Calculated properties

At the rev-vdW-DF2 level, the band of the C-C stretch of CH3 bonded to C (mixed with the rock of CH3 bonded to C; antisymmetric N-C stretch of CH2 bonded to C and N; the 3rd highest in wavenumber of 3 such; one mode per cell) at the reacting site after the step O-H* + SiMe3(NEt2) → O-SiMe2(NEt2)* + CH4 on α-cristobalite SiO2(101) with 4.9 single silanols per nm² (1.6 nm² cell) (remark: such values missed their lab check in r2SCAN+rVV10; the product may have lower forms) shows a harmonic wavenumber of 893 cm-1.